Simulation summary

formula; space group; method; remark; total magnetic moment per atom [μ_B/atom]
CuMgV2O6; Pca21; r2SCAN+U; the magnetic order is undecided; 0.10